Crystal & Space group & Functional & Real dielectric function ε$_{1}$(633 nm) & Imaginary relative permittivity (2nk) at 633 nm \\
\hline
SrFeCoP$_{2}$ & I$\bar{4}$m2 & r2SCAN & 0.02 & 15 \\
Ca6Pd5Pt & Cmmm & r2SCAN & -12 & 8.8 \\
CaNiSb & Pnma & r2SCAN & 9.1 & 8.4 \\
Ta$_{4}$Ir$_{5}$In & Pmmm & r2SCAN & 11 & 19 \\
BaGaBi$_{3}$ & Pmn2$_{1}$ & r2SCAN+rVV10 & -0.12 & 15 \\
Ba3Co4Si16 & I4/mmm & r2SCAN & 2.8 & 20 \\
MgHf$_{2}$ZrIr$_{4}$ & R$\bar{3}$m & r2SCAN & 0.41 & 13 \\
Ba$_{2}$Zn$_{2}$Al$_{3}$ & C2/m & r2SCAN & 0.17 & 14 \\
Zr$_{3}$Cu$_{4}$Sn$_{2}$ & P$\bar{6}$2m & r2SCAN & 3.5 & 23 \\
CrNi$_{3}$Sb$_{4}$ & P$\bar{3}$m1 & r2SCAN & -3.8 & 18 \\
ScCd$_{3}$ & P6$_{3}$/mmc & r2SCAN & -5.1 & 14 \\
Mg4In2Ga & Cmcm & r2SCAN & -25 & 28 \\